Q: What does LDA give for VPd (Pmma) (-0.75% uniaxial strain along [100])?
A: The theoretical energy band gap is 0.00 eV.

Task: estimate the r2SCAN result for MnCo (Pmma) (at 2 GPa).
Answer: theoretical energy band gap 0.00 eV

Q: What does DD-r2SCANH give for orthorhombic MgBa₂S₃ (Immm, No. 71)?
A: The theoretical energy band gap is 3.59 eV.

Q: What does r2SCAN+rVV10 give for monoclinic TiSrF₅ (C2/c, No. 15)?
A: The theoretical energy band gap is 0.91 eV.

Task: estimate the r2SCAN+rVV10 result for rhombohedral HfSe₂ (R3̄m, No. 166) (lattice parameters set to TiSe₂ values).
Answer: theoretical energy band gap 0.00 eV
Experimentally, unstrained HfSe2 (1T) has a band gap of 1.1 eV (indirect).

Task: estimate the HSE06 result for Ca2LaAlN (P4/mmm).
Answer: theoretical energy band gap 0.00 eV

Task: estimate the PBEsol result for Sr4Au4As3P (Imm2) (-1% biaxial strain in the (001) plane) (remark: doubtful: the gap is so narrow that the bands may be crossed or inverted).
Answer: theoretical energy band gap 0.04 eV

Q: What does TASK give for tetragonal Al₃Au₄ (I4/mmm, No. 139)?
A: The theoretical energy band gap is 0.00 eV.